First-principles data

the gas-phase reaction PbF4 → PbF3 + F | ωB97M(2)//PBE0-D3(BJ) | bond dissociation enthalpy at 298 K: 310.6 kJ/mol
gas-phase reaction WHCl5 → WCl5 + H | ωB97M-V//PBE0-D3(BJ) (remark: not checked against measurements; spin-orbit coupling is treated only roughly) | bond dissociation enthalpy at 298 K: 129.1 kJ/mol | Gibbs energy of reaction at 298 K and 1 bar: 98 kJ/mol | Gibbs energy of reaction at 500 K and 1 bar: 77 kJ/mol | Gibbs energy of reaction at 700 K and 1 bar: 55 kJ/mol
gas-phase reaction GeCl2(CO) → GeCl2 + CO | r2SCAN-D4//PBE0-D3(BJ) (remark: not checked against measurements; a ligand is only loosely held) | bond dissociation enthalpy at 298 K: 12.6 kJ/mol
gas-phase reaction GaBr3(NHMe2) → GaBr3 + HNMe2 | PBE0-D3(BJ) (remark: this method missed its lab check) | bond dissociation enthalpy at 298 K: 146.4 kJ/mol | reaction entropy at 298 K and 1 bar: 167 J/(mol K)
gas-phase reaction In(OiPr)3 → In(OiPr)2 + OiPr | r2SCAN-D4//PBE0-D3(BJ) (remark: not checked against measurements) | bond dissociation enthalpy at 298 K: 275.1 kJ/mol
gas-phase reaction Ga(hmds)3 → Ga(hmds)2 + hmds, hmds: bis(trimethylsilyl)amido | r2SCAN-D4//PBE0-D3(BJ) (remark: not checked against measurements) | bond dissociation enthalpy at 298 K: 361.1 kJ/mol
gas-phase reaction InMe2(OH) → InMe(OH) + Me | ωB97M-V//PBE0-D3(BJ) (remark: not checked against measurements) | bond dissociation enthalpy at 298 K: 262.4 kJ/mol | Gibbs energy of reaction at 298 K and 1 bar: 218 kJ/mol | Gibbs energy of reaction at 500 K and 1 bar: 185 kJ/mol | Gibbs energy of reaction at 700 K and 1 bar: 153 kJ/mol
gas-phase reaction SbBr2 → SbBr + Br | ωB97M(2)//PBE0-D3(BJ) | bond dissociation enthalpy at 298 K: 259.7 kJ/mol
the gas-phase reaction GeCl2(NHMe2) → GeCl2 + HNMe2 | PBE0-D3(BJ) (remark: not checked against measurements) | bond dissociation enthalpy at 298 K: 113.7 kJ/mol | reaction entropy at 298 K and 1 bar: 166 J/(mol K)
gas-phase reaction AlEt2Cl → AlEtCl + Et | ωB97M(2)//PBE0-D3(BJ) (remark: not checked against measurements) | bond dissociation enthalpy at 298 K: 326.7 kJ/mol
gas-phase reaction Zr(NMe2)3(OiPr) → Zr(NMe2)3 + OiPr | CCSD(T)//PBE0-D3(BJ) (remark: not checked against measurements) | bond dissociation enthalpy at 298 K: 496.7 kJ/mol
the gas-phase reaction Cr(CO)5(SMe2) → Cr(CO)5 + Me2S | ωB97M-V//PBE0-D3(BJ) (remark: this method missed its lab check) | bond dissociation enthalpy at 298 K: 130.4 kJ/mol | Gibbs energy of reaction at 298 K and 1 bar: 80 kJ/mol | Gibbs energy of reaction at 500 K and 1 bar: 44 kJ/mol | Gibbs energy of reaction at 700 K and 1 bar: 8 kJ/mol